HfN6Na2Zr3 (space group Cm, #8) | SOGGA (remark: doubtful: it includes the strain energy of another functional's geometry) | energy of mixing from NaHf2N3 and NaZr2N3 in the P-3m1 structure 0.980 meV/atom